{"formula": "LiSr2Al(CN2)4", "sg": "C2/c, no. 15", "xc": "r²SCAN", "optical dielectric constant": 3.06, "ε_ionic": 8.28, "n": 1.75, "double refraction": 0.448, "below-bandgap Fresnel reflectance": 0.074, "electronic contribution to the polarizability [Å³ per formula unit]": 22.0}
{"formula": "Lu2Cu2O5 (lutetium copper oxide)", "sg": "Pna2_1, no. 33", "xc": "r²SCAN", "r.m.s. amplitude of vibration of lutetium parallel to the a axis at 298 K [Å]": 0.071, "RMS atomic displacement (Lu, b axis, 298 K) [Å]": 0.064, "rms vibrational amplitude of lutetium in the c direction at 298 K [Å]": 0.072, "r.m.s. amplitude of vibration of copper parallel to the a axis at 298 K [Å]": 0.069, "RMS atomic displacement (Cu, b axis, 298 K) [Å]": 0.095, "rms vibrational amplitude of copper in the c direction at 298 K [Å]": 0.069}
{"formula": "Zn2TeSe", "sg": "P3m1, no. 156", "xc": "r²SCAN and r²SCAN+rVV10", "n (E ⊥ c)": 2.648, "n (E ∥ c)": 2.681}
{"formula": "CuPSe", "sg": "Pnma, no. 62", "case": "at 300 K", "xc": "r²SCAN", "upper cut-off frequency enclosing 50% of the integrated spectral thermal conductivity κ(ω) [cm⁻¹]": 47, "upper cut-off frequency enclosing 90% of the integrated spectral thermal conductivity κ(ω) [cm⁻¹]": 118}